Computed values

When rutile-phase TiO2 with 1 substitutional Sn on the Ti sublattice per 8-formula-unit supercell ((110) film at +2% biaxial strain, space group Cm, the ideal rutile cell's axes a ≤ b) is calculated with GGA-PBEsol (remark: not checked against measurements; undoped rutile TiO2 comes out much too soft; includes local shifts around the defects), the polar displacement parallel to a averaged over titanium sites is 0.032 Å, the mean Ti polar displacement ⟨ub⟩ is 0.032 Å and the site-averaged Ti polar displacement δc is 0.047 Å. When the etch step (*Si)SiF3 + HF(g) → *SiH + SiF4(g) (HF breaking the last Si-Si back bond; once the site has reacted with 2 HF) on Si(110) surface with each topmost Si atom bonded to one H atom (1.25 nm² cell) is calculated with rev-vdW-DF2//r2SCAN+rVV10 (remark: not checked against measurements; may include the relief of strain in an etched pit), the net energy change from isolated reactants to isolated products is -2.44 eV, the reaction energy ΔEr (free reactants to adsorbed products, desorption excluded) is -2.65 eV and the E_des of the gaseous product is 0.21 eV. When a Si dangling bond (backed by two Si and one O) with added F near the interface of SiO2 on Si(001) (model 3) (0.8 Å into the Si from interface 2) is calculated with r²SCAN (remark: one site in one model; the site was built around H, so may be tight; a lower structure may be missing; not checked against measurements), the detachment energy of fluorine as a free atom, with the charge state staying at 0 is 5.84 eV, the BE relative to gas-phase atomic F (EF − EV = 0 in Si, positive = favorable binding) is 5.56 eV, the F binding energy with respect to the isolated atom, Fermi energy at the centre of the Si band gap (positive if binding is favourable) is 5.84 eV and the binding energy relative to an isolated F atom with the Fermi level at the Si conduction band minimum (positive = bound) is 5.84 eV. We ran r2SCAN+rVV10 on Hf-doped wurtzite AlN with Hf on 6.25% of cation sites and charge-compensating vacancies on 2.08% of cation sites ((0001) film at -2% biaxial strain, one quasi-random Al44Hf3N48 cell) and found that its density ρ is 3.999 g cm⁻³, its effective frequency of polar phonons polarized perpendicular to c is 673 1/cm and its ω_eff,∥ of the polar phonons (∥ c) is 607 1/cm. We ran ωB97X-D3(BJ) on gaseous HCHO (name: formaldehyde) and found that its zero-point vibrational energy is 0.732 eV. We ran PBEsol on rescaled r2SCAN geometries on the S-S pair (S on Cu's site) in Cu (space group Fm-3m) (108-site supercell, 3.58 Å apart, on lattice sites 3.57 Å apart, sharing 4 host neighbours) (remark: the same calculation in r2SCAN missed its lab check on indium's pairs in Cu and Ag; the interaction reaches far, so further shells and periodic images may matter) and found that its pair binding energy (positive when binding is favorable) is 0.113 eV. When an isolated neutral Ba–Ba atom pair (lowest electronic state found, head-on collision, by centre-of-mass energy) is calculated with scalar-relativistic LDA (remark: not checked against measurements), the r_min(E = 1000 eV) is 0.751 Å and the r_min(E = 3000 eV) is 0.538 Å. We ran HSE06 on r2SCAN geometries on an O atom (bonded to 2 Ga and 1 Zn at 1.79 to 2.10 Å) in amorphous mixed oxide of indium, gallium and zinc in the atomic proportions 1:1:4 (defect-free, quenched sample 2) (remark: such values missed their lab check; a learned potential made the glass) and found that its ¹⁷O C_Q is 4.79 MHz.